First-principles data

ordered ZnSe0.5Te0.5(010) slab (No. 8), 6.2 Å film; HSE06; mean distance to the nearest neighbour: 2.471 Å; distance between the film's outermost nuclei: 4.654 Å; shortest distance between two atoms: 2.395 Å